Computed values

With r²SCAN, we obtain for CoSi2 in Fm-3m (fluorite phase, (110)[001] shear deformation with the remaining strain components free to relax) a modulus of rigidity at low strain of 104 GPa.